DFT results

Q: What does rVV10 give for C7H4F2Se (P2_1/m, No. 11)?
A: The average volume per atom is 13 Å^3/atom.

Task: estimate the mBJ result for YLuGe2O7 (C2).
Answer: CBM effective mass 0.56 m_e

Task: estimate the revTPSS result for RbCdSbCl6 (P312).
Answer: computed minimum vertical band gap 3.642 eV

Q: What does GGA-PBEsol give for MnCo4Ge6 (I-42m)?
A: The average volume per atom is 14 Å^3/atom.

Task: estimate the HSE result for Be3Zn3Se4Te2 (P3m1, No. 156).
Answer: computed minimum vertical band gap 1.987 eV

Task: estimate the PBE+U result for Co2IrMoO8 (C2/m, No. 12).
Answer: average volume per atom 13 Å^3/atom

Task: estimate the HSE06+BSE result for fcc Ar (Fm-3m) (at 4 GPa).
Answer: binding energy of the lowest zero-momentum exciton 1.541 eV, optical gap (lowest bright exciton) 9.331 eV and real part of the complex refractive index at 589 nm with excitonic effects 1.557
Experiment gives Ar (solid, Fm-3m) at ambient pressure an exciton binding energy of 2.08 eV (20 K, n = 1 exciton, including central cell correction, vacuum ultraviolet reflectance) and a refractive index of 1.291 (at 589 nm, 20 K).

Task: estimate the vdW-DF3-opt1 result for BaPbTa2Se6 (P4/mmm, No. 123) (remark: doubtful).
Answer: average DOS within approximately ±0.2 eV of the Fermi level 0.391 states/eV per atom